- Ti2HfS4Se2 (Cm), at 8 GPa: r2SCAN+D3(BJ) average DOS within approximately ±0.2 eV of the Fermi level 0.138 states/eV per atom
- Sr2In6Ga (P-3m1), lattice parameters set to Sr2In6Sn values: GGA-PBEsol (remark: doubtful) average DOS within approximately ±0.2 eV of the Fermi level 0.425 states/eV per atom
- CoPtNi2Si5 (Imm2), (001) plane strained biaxially by +4.5%, remaining dimensions unchanged: r2SCAN meta-GGA average DOS within approximately ±0.2 eV of the Fermi level 0.415 states/eV per atom, ΔE vs. the undeformed cell 58.11 meV atom⁻¹, mean in-plane normal stress in the tension-positive convention 13.98 GPa
- MoPtGa (Cmmm), under uniaxial strain of -1% in the [100] direction: HSE06 hybrid DFT (remark: doubtful: it relaxed to a cell whose proportions differ from the given one's by over 8%) average DOS within approximately ±0.2 eV of the Fermi level 0.254 states/eV per atom, ΔE vs. the undeformed cell 0.157 meV atom⁻¹, tension-positive uniaxial stress -0.652 GPa
- Pb2ZnSnTe4 (R3m): HSE06 hybrid DFT average DOS within approximately ±0.2 eV of the Fermi level 0.050 states/eV per atom
- Zr2PtPd3Si4 (P-4m2): GGA-PBEsol average DOS within approximately ±0.2 eV of the Fermi level 0.469 states/eV per atom, Voigt–Reuss–Hill shear modulus 50.15 GPa, modulus of elasticity (Hill average) 137.3 GPa, stiffness matrix element C11 238.7 GPa, stiffness matrix element C12 133.0 GPa, stiffness matrix element C13 148.3 GPa
- TaOsAgO6 (P312), (0001) plane strained biaxially by +2%, remaining dimensions unchanged: HSE06 hybrid DFT average DOS within approximately ±0.2 eV of the Fermi level 0.071 states/eV per atom, near-EF spin polarization 100 %, maximum local spin moment 1.685 μ_B
- Fe6InSi (R-3m), spins ferromagnetic: DFT-LDA average DOS within approximately ±0.2 eV of the Fermi level 1.164 states/eV per atom, near-EF spin polarization 20.48 %, maximum local spin moment 2.286 μ_B
- Pd6Mg2B (Fm-3m): SCAN average DOS within approximately ±0.2 eV of the Fermi level 0.325 states/eV per atom
- La4PSbAs2 (Cmmm), -2.25% biaxial strain parallel to (001): BLYP average DOS within approximately ±0.2 eV of the Fermi level 0.103 states/eV per atom
- Nb2Ru5 (R-3m), lattice parameters set to Mo2Ru5 values: GAM average DOS within approximately ±0.2 eV of the Fermi level 1.253 states/eV per atom
- Heusler Co2FeSi, sheared by +3.6% between the [001] and [110] axes: PBEsol+SOC (remark: doubtful: the average over energy may be far from the value at the Fermi level itself, and can even change the other way) average DOS within approximately ±0.2 eV of the Fermi level 1.174 states/eV per atom